Within rev-vdW-DF2, trigonal W2SSe2Te (P3m1, trigonal) (P3m1 ordering, 10% unlike pairs) is found to have an energy relative to the P3m1 order with 0% unlike pairs of 4.857 meV/atom.